(100)-oriented CoRuSi2Ti2 surface (Pmn21), 7.6-Å-thick slab
functional: PET-OMat-S (machine-learned potential)
E_surf: 2.39 J/m²

(100)-oriented AgBaBi surface (P4/nmm), 12.4-Å-thick slab
functional: r2SCAN+D3(BJ)-ATM
E_surf: 0.68 J/m²